{"formula": "VMo2O6", "sg": "P42/mnm", "case": "gap: HSE06, wavelength: 193, period: 100, width: 30, height: 150", "xc": "Meep, on r2SCAN", "wire-grid extinction ratio at 193 nm [dB]": 19.0, "wire-grid transmittance at 193 nm [%]": 31}
{"formula": "Fe6CoSi", "sg": "R-3m", "xc": "Meep, on r2SCAN", "wire-grid extinction ratio at 193 nm [dB]": 18.1, "wire-grid transmittance at 193 nm [%]": 27}
{"formula": "Rh2(SO4)3", "sg": "R-3", "xc": "Meep, on r2SCAN with the gap of HSE06", "wire-grid extinction ratio at 193 nm [dB]": 17.6, "wire-grid transmittance at 193 nm [%]": 32}
{"formula": "β′-As2Te3", "sg": "P21/m", "xc": "Meep, on r2SCAN+rVV10 with the gap of HSE06", "wire-grid extinction ratio at 193 nm [dB]": 5.5, "wire-grid transmittance at 193 nm [%]": 19}
{"formula": "hexagonal BaAl2O4", "sg": "P63", "xc": "Meep, on r2SCAN with the gap of HSE06", "wire-grid extinction ratio at 193 nm [dB]": 0.1, "wire-grid transmittance at 193 nm [%]": 95}
{"formula": "V4O7F5", "sg": "P1", "xc": "Meep, on r2SCAN+U with the gap of HSE06", "wire-grid extinction ratio at 193 nm [dB]": 24.1, "wire-grid transmittance at 193 nm [%]": 28}
{"formula": "Ba2Zn2As3", "sg": "C2/m", "case": "gap: own, wavelength: 193, period: 100, width: 30, height: 150", "xc": "Meep, on r2SCAN", "wire-grid extinction ratio at 193 nm [dB]": 15.2, "wire-grid transmittance at 193 nm [%]": 28}
{"formula": "Ni3(O2)4", "sg": "R-3", "xc": "Meep, on r2SCAN", "wire-grid extinction ratio at 193 nm [dB]": 9.3, "wire-grid transmittance at 193 nm [%]": 36}
{"formula": "AgReF6", "sg": "P42/mcm", "xc": "Meep, on r2SCAN with the gap of HSE06", "wire-grid extinction ratio at 193 nm [dB]": 10.6, "wire-grid transmittance at 193 nm [%]": 54}
{"formula": "La6Al11TaO28", "sg": "C2", "xc": "Meep, on r2SCAN with the gap of HSE06", "wire-grid extinction ratio at 193 nm [dB]": 3.4, "wire-grid transmittance at 193 nm [%]": 79}
{"formula": "BaMnS2", "sg": "Pnma", "case": "gap: own, wavelength: 193, period: 100, width: 30, height: 150", "xc": "Meep, on r2SCAN", "wire-grid extinction ratio at 193 nm [dB]": 36.9, "wire-grid transmittance at 193 nm [%]": 27}
{"formula": "BaNi4O8", "sg": "R-3m", "xc": "Meep, on r2SCAN+U with the gap of HSE06", "wire-grid extinction ratio at 193 nm [dB]": 10.7, "wire-grid transmittance at 193 nm [%]": 25}
{"formula": "Ca2Hf7O16", "sg": "R-3", "xc": "Meep, on r2SCAN with the gap of HSE06", "wire-grid extinction ratio at 193 nm [dB]": 2.8, "wire-grid transmittance at 193 nm [%]": 75}
{"formula": "BiMnO3", "sg": "C2/c", "xc": "Meep, on r2SCAN+U with the gap of HSE06", "wire-grid extinction ratio at 193 nm [dB]": 35.8, "wire-grid transmittance at 193 nm [%]": 18}
{"formula": "Al2GeS", "sg": "Pna21", "xc": "Meep, on r2SCAN with the gap of HSE06", "wire-grid extinction ratio at 193 nm [dB]": 21.3, "wire-grid transmittance at 193 nm [%]": 30}
{"formula": "Ni3InH", "sg": "Pm-3m", "xc": "Meep, on r2SCAN", "wire-grid extinction ratio at 193 nm [dB]": 25.8, "wire-grid transmittance at 193 nm [%]": 28}
{"formula": "cubic SrVO3", "sg": "Pm-3m", "xc": "Meep, on r2SCAN+U", "wire-grid extinction ratio at 193 nm [dB]": 16.4, "wire-grid transmittance at 193 nm [%]": 36}
{"formula": "double perovskite Sr2NiMoO6", "sg": "I4/m", "xc": "Meep, on r2SCAN+U with the gap of HSE06", "wire-grid extinction ratio at 193 nm [dB]": 5.1, "wire-grid transmittance at 193 nm [%]": 26}
{"formula": "Sr3V5O12", "sg": "Ia-3d", "xc": "Meep, on r2SCAN+U with the gap of HSE06", "wire-grid extinction ratio at 193 nm [dB]": 14.3, "wire-grid transmittance at 193 nm [%]": 44}
{"formula": "Ti7Sn3H2", "sg": "Cmmm", "xc": "Meep, on r2SCAN", "wire-grid extinction ratio at 193 nm [dB]": 22.6, "wire-grid transmittance at 193 nm [%]": 30}
{"formula": "half-Heusler YPtBi", "xc": "Meep, on r2SCAN", "wire-grid extinction ratio at 193 nm [dB]": 21.0, "wire-grid transmittance at 193 nm [%]": 34}
{"formula": "GdZnGa3", "sg": "Pm-3m", "xc": "Meep, on r2SCAN+rVV10", "wire-grid extinction ratio at 193 nm [dB]": 10.4, "wire-grid transmittance at 193 nm [%]": 29}
{"formula": "Sc6OsO12", "sg": "R-3", "xc": "Meep, on r2SCAN with the gap of HSE06", "wire-grid extinction ratio at 193 nm [dB]": 9.7, "wire-grid transmittance at 193 nm [%]": 47}
{"formula": "V12AuGa3", "sg": "Pmmm", "case": "gap: HSE06, wavelength: 193, period: 100, width: 30, height: 150", "xc": "Meep, on PBEsol", "wire-grid extinction ratio at 193 nm [dB]": 17.6, "wire-grid transmittance at 193 nm [%]": 31}